DFT results

crystal  space group  system  method  remark  result
orthorhombic RhSi  No. 62  interstitial cadmium  RPBE on r2SCAN geometries  not checked against measurements; it pushes an atom of Rh off its site  solution energy (against bulk Cd) 3.94 eV
tetragonal HfO₄Si  No. 141  aluminum replacing silicon paired with yttrium replacing hafnium, charge -1, spin 1/2, about Cs symmetry, nucleus: Al with 4 O at 1.70 to 1.79 Å, part of the defect, 1.79 Å from the atom with the most spin  HSE06  the sign means little, as η is near 1  quadrupole coupling eQVzz/h of ²⁷Al -13.5 MHz; field-gradient asymmetry η 0.93
second intermediate in the aqueous cleavage of the Ge-Ge bond of Ge(OH)3-GeH3 (a cluster model of germanium) by water (helped by H3PO4)  -  3 further explicit waters, etchant at 1 mol/L, associative path; at this point: adduct  ωB97M-V/SMD//B3LYP-D4  -  Ge-Ge Wiberg bond order (bond to the leaving group) 0.88; intrinsic atomic orbital charge on the central Ge 1.33 e; intrinsic atomic orbital charge on the leaving Ge 0.21 e
amorphous In-Zn mixed oxide with a molar In-to-Zn ratio of 2:1  -  O atom (bonded to 3 In at 2.13 to 2.18 Å), defect-free, melt-quenched sample 3  r2SCAN  such values missed their lab check; a learned potential made the glass  quadrupole coupling C_Q of ¹⁷O 3.36 MHz; field-gradient asymmetry η 0.79